Within HSE06, an O atom (bonded to 2 Si at 1.60 to 1.67 Å with an angle of 140°; 3.3 Å from the defect's centre; 0.4 Å into the amorphous SiO2 from the interface) at a Si dangling bond (backed by three Si, a centre of the Pb family) (charge -1; 0.6 Å into the Si0.75Ge0.25 from the interface) in a stack of SiO₂/Si₀.₇₅Ge₀.₂₅(110) stack with the Si₀.₇₅Ge₀.₂₅ coherently strained to silicon (remark: one small model of the interface) is found to have an intrinsic-atomic-orbital (IAO) charge of O (ground state) of -0.90 e.